compound  symmetry  system  functional  result
La<sub>2</sub>RuIr<sub>3</sub>Si<sub>4</sub> (lanthanum ruthenium iridium silicide)  P-4m2, tetragonal  iridium-193 Mössbauer spectra  DFT-r2SCAN  average isomer shift relative to Ir metal 0.89 mm/s
Na3MoO3N  Pmn21  -  DFT-r2SCAN  C<sub>44</sub> 16.8 GPa; C<sub>55</sub> 23.5 GPa; C<sub>66</sub> 17.6 GPa
layered FFeNa<sub>2</sub>O<sub>4</sub>P  -  -  r²SCAN+U  distance to the convex hull 0.0 meV per atom; density 3.39 g cm⁻³
KCa<sub>2</sub>Ta<sub>3</sub>O<sub>10</sub> (potassium calcium tantalum oxide)  P4/mmm, tetragonal  -  DFT-r2SCAN  hole effective mass in the ab plane 2.3 m_0
Rh<sub>4</sub>Zn<sub>3</sub>Ge (rhodium zinc germanide)  P4/mmm, tetragonal  -  DFT-r2SCAN  imaginary part of the interband dielectric function at 3 eV 12; imaginary part of the interband dielectric function at 5 eV 4.6
BiC<sub>2</sub>GaHf<sub>4</sub>  P-6m2, hexagonal  -  DFT-r2SCAN  Hf 5d orbital occupancy per atom 3.0; Ga 4s orbital occupancy per atom 1.2; centroid of the occupied Ga 4s PDOS (E<sub>F</sub> = 0) -6.05 eV; Ga 4p orbital occupancy per atom 2.2; centroid of the occupied Ga 4p PDOS (E<sub>F</sub> = 0) -2.26 eV; C 2p orbital occupancy per atom 3.3
Hf3Co8In  P3m1  -  DFT-r2SCAN  In 5p orbital occupancy per atom 2.7; centroid of the occupied In 5p PDOS (E<sub>F</sub> = 0) -3.77 eV
BaSrAl<sub>2</sub>Si<sub>2</sub> (barium strontium aluminum silicide)  P-3m1, trigonal  -  DFT-r2SCAN  formation enthalpy -0.47 eV atom⁻¹
MgZnTe2  P3m1  -  r²SCAN+rVV10  C<sub>11</sub> 67.5 GPa; C<sub>12</sub> 33.5 GPa; C<sub>13</sub> 27.6 GPa; C<sub>33</sub> 83.2 GPa; C<sub>44</sub> 13.4 GPa; C<sub>14</sub> 0.5 GPa
P<sub>3</sub>Se<sub>2</sub>TeY<sub>6</sub>  C2/m, monoclinic  -  DFT-r2SCAN  ⟨V<sub>Bader</sub>⟩(Y) 15.7 Å3; ⟨V<sub>Bader</sub>⟩(P) 31.1 Å3; ⟨V<sub>Bader</sub>⟩(Te) 38.0 Å3; ⟨V<sub>Bader</sub>⟩(Se) 33.1 Å3
CaFeSn<sub>2</sub>O<sub>6</sub> (calcium iron tin oxide)  P4<sub>2</sub>/nmc, tetragonal  -  r²SCAN+U  theoretical E<sub>gap</sub> 1.04 eV
As<sub>2</sub>CdCuLa<sub>2</sub>O<sub>2</sub>  P-4m2, tetragonal  -  DFT-r2SCAN  O 2p contribution to N(E<sub>F</sub>) in states per eV per O atom 0.024